When ordered Hf0.5Ti0.5Ni2 (space group F-43m, no. 216) is calculated with r²SCAN, the real part of the dielectric function at 633 nm is -15 and the absorptive part ε_2 of the complex permittivity for 633 nm light is 28.